HISS gives oxygen vacancy near the a-SiO2/a-InGaZnO4 interface (model 2) (interface 2, depth 4.4 Å into a-SiO2, 2 silicon neighbors) (remark: one site in one model; the same calculation in HSE06 missed its lab check) an Et − Ev (+2/0), a-InGaZnO4 of 2.11 eV.